DFT results

## PtFeO$_2$(11-20) slab in #166, 5.6 Å thick film
HSE results
remark: doubtful
calculated band gap: 0.7 eV

## Pb$_4$S$_3$ in #12
HSE results
calculated band gap: 0.0 eV

## ZrPd$_2$Sb(10-10) slab in #194, 3.8 Å thick film
HSE results
calculated band gap: 0.0 eV

## GeHfO3 in R3m, (11-20) surface, 11.5 Å film
sX-LDA results
calculated band gap: 3.5 eV

## LuTeH in #187
GGA-PBEsol results
calculated band gap: 1.3 eV

## MgYAl, slab model of the (10-10) surface, ca. 9 Å thick, outermost yttrium exchanged for lutetium
LDA results
calculated band gap: 0.0 eV

## Y$_3$N$_2$ in #166
r²SCAN results
calculated band gap: 0.0 eV

## Pt$_3$Cu$_2$In(010) slab in #65, 12.1 Å thick film
r²SCAN results
calculated band gap: 0.0 eV

## Ga$_3$Al$_3$Sb$_2$PAs$_3$(010) slab in #8, 18.4 Å thick film
PBEsol+D3 results
calculated band gap: 0.7 eV

## Rh$_2$Si(010) slab in #62, 7.8 Å thick film
r²SCAN results
calculated band gap: 0.0 eV

## Hf$_2$As(10-10) slab in #189, 12.5 Å thick film
r2SCAN+SOC results
calculated band gap: 0.0 eV

## Ti$_3$Ni$_3$GeSi$_2$, slab model of the (10-10) surface, slab thickness of about 10 Å, indexed in the ordered cell, Si atoms nearest the surface replaced with V
GGA-PBEsol results
calculated band gap: 0.0 eV

## CoTe in P4/nmm, sheet, 4 layers
HSE results
calculated band gap: 0.0 eV

## Nb3Rh in Fm-3m, (110) surface, 4.5 Å film
HISS+SOC results
calculated band gap: 0.0 eV
expt.: bulk Nb3Rh (A15, Pm-3n): band gap 0 eV (a metal, no gap)

## SrAg$_2$Te$_2$ in #164
HSE results
calculated band gap: 1.7 eV

## ZrSnSiGeO$_8$ in #119
GW (G0W0@r2SCAN) results
calculated band gap: 5.3 eV